Simulation summary

TaTi₂W₃C₃ (P3m1, no. 156)
functional: DFT (PBEsol)
remark: without LO-TO splitting
maximum zone-center phonon frequency (no LO-TO splitting): 697 cm^-1

LaYRu2Co2B4 (C222)
functional: HSE06 hybrid DFT
remark: without LO-TO splitting
maximum zone-center phonon frequency (no LO-TO splitting): 763 cm^-1

AlMo5 (Cmmm)
functional: SevenNet-l3i5 (machine-learned potential)
remark: without LO-TO splitting
maximum zone-center phonon frequency (no LO-TO splitting): 265 cm^-1

delta-WN (P-6m2), +1.8% shear strain between [1-100] and [11-20]
functional: PET-OMat-S (machine-learned potential)
remark: without LO-TO splitting
maximum zone-center phonon frequency (no LO-TO splitting): 394 cm^-1

Mg₃Hf₃NiPd₅ (Cmm2, no. 35)
functional: PET-MAD-S 1.6 (machine-learned potential)
remark: without LO-TO splitting
maximum zone-center phonon frequency (no LO-TO splitting): 263 cm^-1

BaMnGe (P4/nmm, no. 129)
functional: DFT (PBEsol)
remark: without LO-TO splitting
maximum zone-center phonon frequency (no LO-TO splitting): 275 cm^-1

ordered Ba₀.₂₅Sr₀.₇₅O (Pm3̄m, no. 221)
functional: DFT (PBEsol)
remark: without LO-TO splitting
maximum zone-center phonon frequency (no LO-TO splitting): 291 cm^-1

SnGeS2 (Cm)
functional: DFT (PBEsol)
remark: without LO-TO splitting
maximum zone-center phonon frequency (no LO-TO splitting): 236 cm^-1

Ca₂Zn₃S₄Se (I4̄m2, no. 119)
functional: r²SCAN+D4
remark: without LO-TO splitting
maximum zone-center phonon frequency (no LO-TO splitting): 358 cm^-1

1T-HfSe₂ (P3̄m1, no. 164)
functional: HSE06+D3(BJ)
remark: without LO-TO splitting
maximum zone-center phonon frequency (no LO-TO splitting): 235 cm^-1

LaPtSbO₆ (P312, no. 149), +1.6% biaxial (0001) strain at constant perpendicular cell length
functional: DFT (PBEsol)
remark: without LO-TO splitting
maximum zone-center phonon frequency (no LO-TO splitting): 638 cm^-1

ordered Sn₀.₅Ge₀.₅ (Imm2, no. 44)
functional: PET-MAD-S 1.6+D3(BJ) (machine-learned potential)
remark: without LO-TO splitting
maximum zone-center phonon frequency (no LO-TO splitting): 250 cm^-1

LuIn2Te2S2 (Cm)
functional: r2SCAN meta-GGA
remark: without LO-TO splitting
maximum zone-center phonon frequency (no LO-TO splitting): 241 cm^-1

AgAuS (P2₁/m, no. 11), ε_biax = -1% in the (100) plane
functional: rVV10
remark: without LO-TO splitting
maximum zone-center phonon frequency (no LO-TO splitting): 292 cm^-1

ordered MgS₀.₅Te₀.₅ (R3m, no. 160), ε_biax = +3% in the (0001) plane
functional: DFT (PBEsol)
remark: without LO-TO splitting
maximum zone-center phonon frequency (no LO-TO splitting): 337 cm^-1

Pd₄AuIn (C2/m, no. 12), under an applied pressure of 3 GPa
functional: PET-MAD-S 1.6 (machine-learned potential)
remark: without LO-TO splitting
maximum zone-center phonon frequency (no LO-TO splitting): 199 cm^-1